According to rSCAN, GeSb2Te4 (space group R-3m) (remark: doubtful: the average over energy may be far from the value at the Fermi level itself, and can even change the other way) has a D(E) averaged from about 0.4 eV below to about 0.4 eV above EF of 0.453 states/eV per atom.

According to PBE, AgCu4Al5 (space group Cm) has a D(E) averaged from about 0.4 eV below to about 0.4 eV above EF of 0.200 states/eV per atom.

According to r2SCAN+SOC, tungsten-site tantalum in W2B (space group I4/mcm) (1 of 16 replaced) has a D(E) averaged from about 0.4 eV below to about 0.4 eV above EF of 0.475 states/eV per atom.

At the LDA level, nitrogen-site oxygen in B1 ScN (1 of 16 replaced) shows a D(E) averaged from about 0.4 eV below to about 0.4 eV above EF of 0.070 states/eV per atom.

According to PBE, a (11-20)-oriented NiAs-type CrTe surface (6.2 Å thick) has a D(E) averaged from about 0.4 eV below to about 0.4 eV above EF of 0.495 states/eV per atom, a degree of spin polarisation around EF of 62.70 % and a max. atomic spin moment ms of 3.488 μB.

According to revPBE, NbWS4 (space group P1) (remark: doubtful) has a D(E) averaged from about 0.4 eV below to about 0.4 eV above EF of 0.420 states/eV per atom.

At the PBEsol level, AlB2-type YB2 (space group P6/mmm) shows a D(E) averaged from about 0.4 eV below to about 0.4 eV above EF of 0.340 states/eV per atom, an isotropic shear modulus μ (Hill approximation) of 159.7 GPa, an E_VRH of 366.3 GPa, a single-crystal elastic constant C11 of 379.1 GPa, a single-crystal elastic constant C12 of 50.14 GPa and a single-crystal elastic constant C13 of 86.75 GPa.

At the optB86b-vdW level, sulfur-site bromine in Hf2SSe2Te (space group P3m1) (+1.2% biaxial strain in the (0001) plane (indexed on the ordered cell), 1 in 4) shows a D(E) averaged from about 0.4 eV below to about 0.4 eV above EF of 0.263 states/eV per atom.

According to LDA, Nb3CoNi7 (space group Cm) has a D(E) averaged from about 0.4 eV below to about 0.4 eV above EF of 0.678 states/eV per atom.

According to LDA, FeCoNi (space group P3m1) has a D(E) averaged from about 0.4 eV below to about 0.4 eV above EF of 1.359 states/eV per atom, a degree of spin polarisation around EF of -33.61 % and a max. atomic spin moment ms of 2.250 μB.

At the r2SCAN+SOC level, MoN (space group P63/mmc) shows a D(E) averaged from about 0.4 eV below to about 0.4 eV above EF of 0.367 states/eV per atom.

According to LDA, Co2NiSi6 (space group P-3m1) has a D(E) averaged from about 0.4 eV below to about 0.4 eV above EF of 0.251 states/eV per atom.